Simulation summary

formula	space group	case	functional	remark	result
Ir80C20 in amorphous form	-	quenched from the melt	LDA on PBEsol geometries	some light atoms bonded to each other; not fully relaxed; a learned potential made the glass	N(EF) 0.85 states/(eV atom)
gaseous PFCl	-	name: chlorofluorophosphorus	binary-encounter-Bethe (BEB) theory on Hartree-Fock orbitals with an ωB97M-V threshold	not checked against measurements	⟨σ_ion v⟩ for Maxwellian electrons at kT_e = 2 eV 2e-16 m³/s; ⟨σ_ion v⟩ for Maxwellian electrons at kT_e = 3 eV 1.4e-15 m³/s; ⟨σ_ion v⟩ for Maxwellian electrons at kT_e = 5 eV 9e-15 m³/s; ⟨σ_ion v⟩ for Maxwellian electrons at kT_e = 10 eV 4.6e-14 m³/s
pristine W(110)	-	reaction AlCl3 → AlCl2* + Cl* at a full inhibitor layer of (dimethylamino)trimethylsilane (bound by SiMe3(NMe2) → SiC5H14N* + ½ H2; 2.0 per nm²), 1.48 nm² surface unit cell	rev-vdW-DF2//r2SCAN+rVV10	not checked against measurements; other bonds change too; the inhibitors move aside, over an unknown barrier	ΔE_rxn (separated reactants → adsorbed products) -2.11 eV
fluorinated α-Al2O3(0001) with 15.3 F/nm²	-	reaction Al* + 3 F* + HCOOH(g) → Al vacancy + AlF2(HCOO)(g) + HF(g) at a top Al atom (originally bonded to 3 O and 3 F), surface unit cell of 1.37 nm²	HSE06-D3(BJ)//r2SCAN+rVV10	r2SCAN+rVV10 missed its lab check on which materials etch	total reaction energy per atom removed 4.26 eV
amorphous SiO2 with 4.1 OH per nm²	-	reaction O-H* + Ru(PhEt)(Et-chd) → O-Ru(PhEt)(Et-chd·H)* (Ru(PhEt)(Et-chd) = (1-ethyl-1,4-cyclohexadiene)(ethylbenzene)ruthenium), 1.45 nm² cell	HSE06-D3(BJ)//r2SCAN+rVV10	r2SCAN+rVV10 missed its lab check on barriers; a higher saddle may lie on the way; a lower path may exist; an approximate top, which may be no true saddle; one patch of a glass that a learned potential made; the adsorbed and transition states count from slightly different forms of the surface; the slab has a lower form	ΔE‡ (from the adsorbed state) 0.54 eV
bixbyite indium(III) oxide	-	N on the O site next to Ge on the In site, charge +1, spin 1/2, on the In site with 6 O at a mean 2.18 Å, about C1 symmetry, nucleus: In with 6 O at 2.12 to 2.29 Å, 4.06 Å from the atom with the most spin	HSE06	this charge is never the stable one; the isotropic part lacks core polarization	indium-115 isotropic HFC constant -11.8 MHz; ¹¹⁵In anisotropic HF coupling A_aniso (A∥ = A_iso + 2A_aniso) 0.20 MHz
monoclinic hafnia	-	N on the O site, lowest-energy configuration for each charge state	HSE06	not checked against measurements	E_f(strained) − E_f(unstrained) for q = -1 at EF = E_VBM, hydrostatic ΔV/V0 = -1.5% 59 meV; E_f(strained) − E_f(unstrained) for q = -1 at EF = E_VBM, hydrostatic ΔV/V0 = +1.5% -37 meV; formation enthalpy change of the defect in charge state -1 with -2% equibiaxial strain in the (001) plane, Fermi energy at the valence-band edge 167 meV; formation enthalpy change of the defect in charge state -1 with +2% equibiaxial strain in the (001) plane, Fermi energy at the valence-band edge -99 meV; strain-induced shift in formation energy for charge state q = -1 with EF at the valence band maximum, uniaxial stress along [100], ε = -1% 56 meV; strain-induced shift in formation energy for charge state q = -1 with EF at the valence band maximum, uniaxial stress along [100], ε = +1% -52 meV
dissociative electron attachment to gas-phase SiHClBr yielding SiHBr⁻ + Cl	-	-	ωB97M-V//ωB97X-D3(BJ)	not checked against measurements	thermochemical onset at 0 K 2.04 eV
gaseous IrCp(PMe3)⁺	-	doublet, cation of: (cyclopentadienyl)(trimethylphosphine)iridium	ωB97X-D3(BJ)	-	length of the shortest bond between central Ir and ligand C 2.105 Å; longest Ir–C distance from the central atom to a ligand 2.256 Å; Ir-P internuclear distance 2.289 Å; angle at Ir between the Cp ring center and P 135 deg
ionizing electron–Co(CO)2(NO)(N2) collision producing Co(CO)2(NO) + N2⁺ + 2e in the gas phase	-	-	PBE0-D3(BJ)//ωB97X-D3(BJ)	not checked against measurements	thermochemical onset at 0 K 16.30 eV
the reaction CH3NH* → CH3N* + H* on Al/Co-terminated CoAl(110)	-	-	RPBE//rev-vdW-DF2	-	activation barrier relative to the adsorbed reactant 0.54 eV
zinc-blende indium phosphide	-	Sb on the In site, charge state +1, 1 unpaired electron, free-carrier scattering neglected, defect concentration 1 × 10²⁰ cm⁻³	PBEsol (partly with r2SCAN force constants) + T-matrix and Boltzmann transport	the same calculation in r2SCAN missed its lab check on dopants that give free carriers; the defect's scattering is probably a little low; leaves out scattering by the defect's spin or reorientation; from a small supercell, whose images affect the defect strongly	κ_lat at 300 K with the defect modeled as a pure force-constant perturbation 20.2 W/m-K
splitting of surface-bound AlH into adsorbed aluminum and hydrogen atoms on Cu(111)	-	-	RPBE//rev-vdW-DF2	-	activation barrier relative to the adsorbed reactant 0.71 eV
iridium	Fm-3m, cubic	(311) cleavage, cut across the 1.16 Å interlayer gap	r²SCAN	-	rigid decohesion energy at an opening of 0.15 Å 0.210 J/m²; rigid decohesion energy at an opening of 0.3 Å 0.695 J/m²; rigid decohesion energy at an opening of 0.45 Å 1.293 J/m²; rigid decohesion energy at an opening of 0.5 Å 1.501 J/m²; rigid decohesion energy at an opening of 0.6 Å 1.914 J/m²; rigid decohesion energy at an opening of 0.8 Å 2.706 J/m²
Nb3Bi	Pm-3n, cubic	at the r2SCAN equilibrium geometry	r²SCAN	-	Sharvin conductance per unit area through the (001) plane 0.199 ×10¹⁵ S/m²; Sharvin conductance per unit area through the (110) plane 0.209 ×10¹⁵ S/m²; Sharvin conductance per unit area through the (111) plane 0.215 ×10¹⁵ S/m²
MnBr(CO)3 → MnBr(CO)2 + CO (gas phase)	-	-	PBE0-D3(BJ)//ωB97X-D3(BJ)	not checked against measurements	energy required to break the bond at T = 0 K 0.75 eV